First-principles data

We ran r2SCAN on the (211) surface of Sc12Co6Te (Im-3) and found that its E_vac − E_F is 3.1 eV.
When BaDyCuTe3 (Cmcm) is calculated with HSE06 (remark: 4f levels left out), the calculated minimum vertical gap between the valence and conduction bands is 1.44 eV and the bandgap calculated with spin–orbit coupling (SOC) is 0.91 eV.